According to r²SCAN, a metal with a share of the trapped electrons at an O vacancy holding one H (charge -1; with two electrons trapped on metals) in reduced-density amorphous InGaZnO4 (ρ = 5.24 g cm⁻³) (remark: such values missed their lab check; a learned potential made the glass; some sites may ionize in a larger cell; most sites are probably less stable than at charge +1) has a size of the quadrupole coupling C_Q of ⁷¹Ga (highest of 7 sites where that is Ga) of 33.6 MHz and a scatter (1σ) of the size of the quadrupole coupling C_Q of ⁷¹Ga (over 7 sites where that is Ga) of 9.1 MHz.